{"formula": "monoclinic YLaTa2O8", "sg": "C2", "xc": "GGA-PBE", "mean bond length between the La site and its 8 nearest neighbours [Å]": 2.491}